V3SnGe5 in C2 / hybrid DFT (HSE06) / heat of formation: -0.1 eV atom⁻¹